1. ScTi4N6 (Cmcm): r2SCAN formation energy -1.85 eV/atom
2. cubic perovskite SrFeO₃ (211) (Pm3̄m): r2SCAN surface energy 1.12 J/m2